With PET-MAD-S 1.6+D3(BJ) (machine-learned potential), we obtain for HgZnS2 in P3m1 a bulk modulus B of 65 GPa.
Calculations on LuO3Y in P3m1, trigonal with MACE-MPA-0 (machine-learned potential) yield a bulk modulus B of 155 GPa.
Calculations on HfS4Se4Sn3 in R3m, rhombohedral ((1+1) SL) with MACE-MPA-0 (machine-learned potential) yield a bulk modulus B of 32 GPa.
With PET-OMAD-S (machine-learned potential), we obtain for ordered Ta0.5Nb0.5Sb2 in P2/m, monoclinic ((1+1) SL) a bulk modulus B of 105 GPa.
With PET-OMat-S (machine-learned potential), we obtain for Ag2La in P6/mmm, hexagonal a bulk modulus B of 50 GPa.
Calculations on PbSnSSe in Pmm2 with MACE-MPA-0 (machine-learned potential) yield a bulk modulus B of 41 GPa.
Calculations on BiGaSb2Se6 in P1, triclinic ((1+1) SL) with MACE-MPA-0 (machine-learned potential) yield a bulk modulus B of 13 GPa.
Calculations on FeNi6Pt in R-3m, rhombohedral ((2+2) SL) with EAM (force field) yield a bulk modulus B of 188 GPa.
With PET-MAD-S 1.6+D3(BJ) (machine-learned potential), we obtain for GeS2Se2Sn in P3m1, trigonal ((1+1) SL) a bulk modulus B of 38 GPa.
With PET-OMAD-S (machine-learned potential), we obtain for Au3CuSn2Sb2 in P2 (2 + 2 superlattice) a bulk modulus B of 90 GPa.
With PET-MAD-S 1.6 (machine-learned potential), we obtain for ordered AlSb0.5As0.5 in P-4m2, tetragonal ((1+1) SL) a bulk modulus B of 58 GPa.
With MACE-MPA-0 (machine-learned potential), we obtain for MnNi2Pd in I-4m2, tetragonal (remark: not the ground state) a bulk modulus B of 158 GPa.
With SevenNet-0 (machine-learned potential), we obtain for ordered Mo0.5W0.5O3 in P2_1/m, monoclinic ((2+2) SL) a bulk modulus B of 156 GPa.
Calculations on AsBi2Ga4P in Cm, monoclinic with PET-OMat-S (machine-learned potential) yield a bulk modulus B of 45 GPa.
Calculations on CdMg3S2Se2 in Pm, monoclinic ((2+2) SL) with PET-MAD-S 1.6+D3(BJ) (machine-learned potential) yield a bulk modulus B of 55 GPa.
With PET-OMAD-S (machine-learned potential), we obtain for PdPtBiSn in P-6m2 (2 + 2 superlattice) a bulk modulus B of 113 GPa.